Calculated properties

Q: What does HSE06 on r2SCAN+rVV10 geometries give for MoTe2 (2H polytype, P63/mmc) containing 5.4×10²⁰ Os atoms per cm³ on 4.17% of its Mo lattice sites (bulk layered crystal, periodic neutral dopants, undoped r2SCAN+rVV10 lattice, site symmetry mm2, no SOC) (remark: not checked against measurements)?
A: The valence band edge shift due to doping (lowest split component) is -0.064 eV, the Bloch spectral weight of the lowest level of the split VBM is 85 %, the energy shift upon doping of the second-lowest component of the split valence band maximum is 0.138 eV and the share of the valence-band-edge spectral weight in the second-lowest split level is 10 %.

Q: What does optB88-vdW//rev-vdW-DF2 give for the reaction Ru(PhEt)(chd)* → Ru(cyclo[CH2CHCHCHCHCH])(PhEt)* + H* on Ru(10-15) precovered with 5.9 NH per nm² (1.69 nm² cell, PhEt: ethylbenzene, chd: 1,3-cyclohexadiene) (remark: the same calculation in rev-vdW-DF2 missed its lab check on clean surfaces' barriers; the barrier may be far too high, as the path may not begin at the reactant's lowest pose; the layer rearranges into a higher form than its reference, and a lower one may exist; the search may have missed a lower arrangement of the layer; the barrier may be too low, as DFT didn't follow the whole path; the clean surface was searched harder than the layer)?
A: The ΔEa,app (covered − clean), with gas-phase reference states is 2.94 eV.

Task: estimate the r2SCAN+rVV10 result for a single Bi adatom at a B step (with a triangular microfacet) of Zn(0001) (remark: the adatom is metastable, as it's lower once it enters or rearranges the surface).
Answer: dNN(Zn) at the step foot 2.73 angstrom, Bader charge at the foot of the step -0.12 e and absolute Hirshfeld spin magnetic moment at the base of the step 0.00 Bohr magnetons

Task: estimate the r²SCAN result for a Zn atom (bonded to 4 O; to 5 O without the defect; 2.56 Å from the defect) at an O vacancy holding two H (charge 0; as two H on metals; the missing O was bonded to 4 Zn; nearest metals Zn at 1.7 Å, Zn at 2.0 Å, Zn at 2.1 Å, Zn at 2.6 Å and In at 3.1 Å) in indium zinc oxide (amorphous, 1 In per 5 Zn) (remark: not checked against measurements; a learned potential made the glass; with the core hole its sign may differ).
Answer: initial-state Zn 1s core-level binding energy shift relative to the Zn average in the defect-free film 0.26 eV and Zn 1s binding energy shift in the initial-state approximation, relative to the same atom without the defect 0.24 eV

Task: estimate the GGA-PBEsol result for Si at Hf's lattice site in an m-HfO2(001) stack between TiN(111) electrodes (interface 1, 2.4 Å from the electrode's outer plane, site bound to 6 O, 6.3×10¹³ /cm²) (remark: one site in one model; the defect moves or rebonds away from this site; not checked against measurements).
Answer: defect formation energy at the electrode's Fermi energy, with chemical potentials taken from Si and hcp Hf 2.95 eV

Task: estimate the r²SCAN result for H interstitial close to the Si(111)/SiO2 interface (depth 0.8 Å in Si (interface 1), bonded to 2 Si in charge state +1 and to 1 Si in charge state -1) (remark: one site in one model; its depth differs with its charge; the same calculation in HSE06 missed its lab check).
Answer: defect effective U parameter centered on charge state 0 -0.13 eV

Task: estimate the r²SCAN result for the O atom (of those within 4 Å) whose 1s level changes most at an O vacancy holding one H (charge +1) in amorphous mixed oxide of indium, gallium and zinc in the atomic proportions 4:1:1 (remark: such values missed their lab check; a learned potential made the glass; some sites include a lasting rearrangement of the glass).
Answer: mean magnitude of the ¹⁷O quadrupolar coupling constant C_Q over 21 sites 3.47 MHz, min abs(C_Q) of ¹⁷O over 21 sites 0.75 MHz, ¹⁷O C_Q magnitude (max of 21 sites) 5.96 MHz, 1σ scatter of absolute ¹⁷O C_Q values over 21 sites 1.51 MHz, ¹⁷O NMR quadrupolar coupling magnitude abs(C_Q), averaged over the 4 sites with 2 O–In and 1 O–Ga bonds each 4.94 MHz and average absolute quadrupolar coupling constant C_Q of O-17, 3 sites bonded to 3 In 4.21 MHz

Task: estimate the GGA-PBEsol result for the band of the symmetric Si-Cl stretch of Cl bonded to Si (mixed with the motion of the slab's own bonds; skeletal bend at Al bonded to six O; one mode per cell) at the reacting site after the step O-H* + Si(nPr)Cl3 → O-Si(nPr)Cl2* + HCl on hydroxylated α-Al2O3(0001), with 15.3 bridging OH per nm² (1.4 nm² cell) (remark: not checked against measurements; the product may have lower forms; less sure, as it couples to atoms that were held).
Answer: surface-normal component of the infrared intensity per cell 0.0 km/mol

Q: What does rev-vdW-DF2 give for CHCHCHCHCHCCHCH on the (001) face of Al/Cu-terminated η2-CuAl in the b < c < a setting?
A: The net charge of the adsorbed species by Bader analysis is -3.09 e, the adsorbate-induced work function change, one adsorbate per 1.23 nm² is 0.10 eV and the top harmonic vibrational frequency of the adsorbed species is 3036 cm⁻¹.

Q: What does HISS give for N-on-O substitution near the SiO2/polar Al0.25Ga0.75N interfaces (1.3 Å deep in a-SiO2 beyond interface no. 1 (metal-polar Al0.25Ga0.75N(0001)), 1 Ga and 2 Si around the site) (remark: one site in one model; the same calculation in HSE06 missed its lab check)?
A: The thermodynamic charge transition level ε(+1/0) referenced to the Al0.25Ga0.75N valence band maximum is 0.47 eV and the thermodynamic charge transition level ε(0/-1) referenced to the Al0.25Ga0.75N valence band maximum is 2.11 eV.

Q: What does r2SCAN+rVV10//rev-vdW-DF2 give for Si2Cl6 on CoSi(100) with mixed Co/Si termination and a Me-amd precoverage of 2.6 per nm² (1.56 nm² cell, Me-amd: N,N'-dimethylacetamidinate) (remark: the same calculation in rev-vdW-DF2 missed its lab check on clean surfaces; an adsorbed state may be short-lived; the slab's lower magnetic state isn't used; the clean surface's cell may differ in width)?
A: The shift in adsorption energy vs. the clean surface (positive if weaker) is 0.38 eV.

Q: What does GGA-PBEsol give for AlN (wurtzite), Ca content 25% and Sn content 25% of cation sites (cell and ions relaxed to zero stress, single Al24Ca12Sn12N48 SQS cell) (remark: the same calculation in r2SCAN+rVV10 missed its lab check; the gap is narrow, which makes responses unsure)?
A: The kt2 (electromechanical coupling) is 9.9 %.

Task: estimate the optB88-vdW//rev-vdW-DF2 result for the reaction Mo(CH2CHCH2)Cp(CO)2* + H* → MoCp(CO)2* + CH3CHCH2* on Mo(111) (remark: the same calculation in rev-vdW-DF2 missed its lab check; the saddle is only one stage's, and another may be higher; the barrier may be far too high, as the path may not begin at the reactant's lowest pose; DFT didn't follow the whole path).
Answer: transition-state energy relative to the separately adsorbed reactants 1.19 eV

Q: What does harmonic transition-state theory on RPBE//rev-vdW-DF2 give for Br loss from WBr5* to give WBr4* and Br* on the Si-terminated (112) facet of tetragonal-phase WSi2 already carrying 5.6 I adatoms per nm² (surface cell area 1.24 nm²) (remark: the surface itself rearranges; the layer has a lower arrangement that the search missed; the layer rearranges into a higher form than its reference, and a lower one may exist; may include a further rebuilding of the surface; may be too fast, as any rise to the separated fragments isn't counted; the reactant is unbound in this method, so this means little)?
A: The lg(k_fwd/s⁻¹) at 200 °C is -3.6, the lg(k_fwd/s⁻¹) at 300 °C is -0.9 and the lg(k_fwd/s⁻¹) at 400 °C is 1.1.

Task: estimate the r²SCAN result for a defect pair of substitutional Mg on the Ga site and the Be interstitial in GaN (ground-state configuration in each charge state) (remark: not checked against measurements).
Answer: lowest principal value of the force dipole tensor at defect charge q = +1, Fermi level at the top of the valence band (positive when it dilates the crystal) 7.2 eV, middle principal elastic dipole moment at charge +1, Fermi level at VBM (sign convention: positive expands the crystal) 9.9 eV and elastic dipole tensor, max. principal value (q = +1, EF at VBM, > 0 for expansion) 11.8 eV

Q: What does r2SCAN+rVV10 give for a single adatom of Co on Cu(111) with one quarter of its top-layer sites taken by W (remark: this method missed its lab check on metal adatoms; the adatom is metastable, as it's lower once it enters or rearranges the surface; functionals disagree on its spin; the added element's arrangement is assumed)?
A: The adatom adsorption energy, E_ads = E(slab+atom) − E(slab) − E(atom) is -3.693 eV.

Q: What does HSE06 ΔSCF on r2SCAN+rVV10 geometries give for a Zn atom (in C2H5Zn; bonded to C, and to 3 O of the surface) of the adsorbed product of the step O-H* + ZnEt2 → O-ZnEt* + C2H6 on hydroxylated m-HfO2(001) at a bridging OH coverage of 7.6 nm⁻² (at a coverage of 0.95/nm²) (remark: not checked against measurements; the product may have lower forms)?
A: The Zn 2p3/2 core-level binding-energy shift relative to Zn with 2 C neighbours in gaseous DEZ is -2.00 eV.

Q: What does G0W0@ωB97X-D3(BJ)//ωB97X-D3(BJ) give for gaseous CuCp(OH) (name: (cyclopentadienyl)(hydroxo)copper) (remark: not checked against measurements)?
A: The negative of the energy of occupied level 7 relative to vacuum, counted from the highest, degenerate levels grouped is 10.6 eV, the negative of the energy of occupied level 8 relative to vacuum, counted from the highest, degenerate levels grouped is 11.3 eV, the negative of the energy of occupied level 9 relative to vacuum, counted from the highest, degenerate levels grouped is 11.4 eV, the negative of the energy of occupied level 10 relative to vacuum, counted from the highest, degenerate levels grouped is 11.7 eV, the negative of the energy of occupied level 11 relative to vacuum, counted from the highest, degenerate levels grouped is 11.9 eV and the negative of the energy of occupied level 12 relative to vacuum, counted from the highest, degenerate levels grouped is 12.2 eV.

Task: estimate the r2SCAN+rVV10 result for polar orthorhombic HfO2 with Sn substituting for 6.25% of the cations (εxx = εyy = -2% referred to the polar phase's (111) plane, this phase's own lowest-energy orientation, one SQS realization, Hf30Sn2O64) (remark: not checked against measurements).
Answer: film energy relative to the polar orthorhombic phase (Pca2_1) film -0.5 meV per formula unit

Q: What does RPBE on rescaled r2SCAN geometries give for interstitial O diffusion in NbN [P-6m2] (remark: not checked against measurements; a lower path may have been missed)?
A: The classical migration barrier in the [001] direction (no zero-point correction) is 3.02 eV and the energy barrier for [001] diffusion with zero-point vibrational energy from r2SCAN is 2.98 eV.

Q: What does optB88-vdW//rev-vdW-DF2 give for AlH3Cl* on Al/Ru-terminated RuAl(110) (remark: the same calculation in rev-vdW-DF2 missed its lab check)?
A: The formation energy E_f with respect to solid aluminum and gaseous HCl and H2 is -3.59 eV.

Task: estimate the rev-vdW-DF2 result for an ordered monolayer of the amine C12H27N (R-NH2 → RNH2*, R = dodecyl) on bare TiC(100) (5.36 molecules per nm², 1 per cell) (remark: this kind of calculation missed its lab check; such tilts were far too large).
Answer: tilt angle of the tails relative to the surface normal 23 °

Q: What does binary-encounter-Bethe (BEB) theory on Hartree-Fock orbitals with an ωB97M-V threshold give for gaseous TiPh(OMe)3 (name: trimethoxo(phenyl)titanium) (remark: not checked against measurements)?
A: The maximum of the total ionization cross section σ_ion(E) for electron collisions is 28.5 Å² and the peak position of the electron-impact ionization cross section is 80 eV.

Q: What does r2SCAN+rVV10 on rescaled r2SCAN geometries give for B trapped at a vacancy of C in Mo2C [Pbcn] (B in 6-fold Mo coordination) (remark: not checked against measurements)?
A: The interstitial B–vacancy binding energy without zero-point correction (positive = attractive) is 1.75 eV and the trapping energy of interstitial boron at the vacancy (positive if trapping is favourable, including r2SCAN zero-point energy) is 1.74 eV.